Simulation summary

Crystal & Space group & Case & Method & Remark & IP [eV] \\
\hline
CdSiN2 & I-42d & (110) surface, 16.9 Å film & HISS+SOC & - & 6.64 \\
β-NaFeO2-type MgSnN$_2$ (100) surface & - & thickness t = 5.9 Å & hybrid DFT (HSE06) & - & 5.48 \\
trigonal Hf$_3$S$_2$SeTe$_3$ & P31m, #157 & two-dimensional crystal, 3-layer & optB88-vdW & doubtful & 4.86 \\
tetragonal ordered In$_{0.8}$Ga$_{0.2}$As$_{0.8}$Sb$_{0.2}$ (100) surface & I$\bar{4}$m2, #119 & thickness t = 8.6 Å & mBEEF & - & 4.97 \\
tetragonal ordered Sr$_{0.5}$Ca$_{0.5}$O (110) surface & P4/mmm, #123 & thickness t = 7.4 Å & DFT-PBEsol & - & 3.68 \\
LiTlCl4 & C2/m & sheet, 1 layer & rVV10 & - & 8.21 \\
CsMnBr3 & P63/mmc & (10-10) surface, 13.1 Å film & HISS & not the ground state & 6.40 \\
hexagonal SnSSe & P6$_3$mc, #186 & two-dimensional crystal, 2-layer & DFT (LDA) & doubtful & 6.56 \\